DFT-PBE predicts that a neutral Si vacancy in ScInSi2O7 (C2) (33-atom cell, from the pure elements) has a formation energy of 14.72 eV.
revPBE gives a neutral Va(Si) center in Si4GeC3 (P-43m) (pure-element reservoirs, 32-atom supercell) (remark: doubtful: it includes the strain energy of another functional's geometry) a formation energy of 0.79 eV.
MACE-MPA-0 (machine-learned potential) predicts that a neutral H(i) center in GeSi2N4 (I-42d) (pure-element reservoirs, 28-atom supercell) has a formation energy of 0.24 eV.
RPBE predicts that a neutral In interstitial in InAlN2 (Pmn21) (32-atom cell, from the pure elements) (remark: doubtful: it includes the strain energy of another functional's geometry) has a formation energy of 8.22 eV.
DFT-r2SCAN predicts that a neutral H(i) center in In3GaAl2As6 (P3m1) (pure-element reservoirs, 36-atom supercell) has a formation energy of 1.71 eV.
r²SCAN+rVV10 gives a neutral Se(Sn) center in HfSnS2Se2 (Pm) (pure-element reservoirs, 24-atom supercell) (remark: doubtful: it includes the strain energy of another functional's geometry) a formation energy of 1.67 eV.
DFT-r2SCAN gives a neutral Si(i) center in Si3Ge (Imm2) (32-site supercell, μ_Si at the Si-rich limit) (remark: doubtful) a formation energy of 3.71 eV.
DFT-PBEsol predicts that a neutral Va(Te) center in SnGeSTe (R3m) (pure-element reservoirs, 28-atom supercell) has a formation energy of 1.94 eV.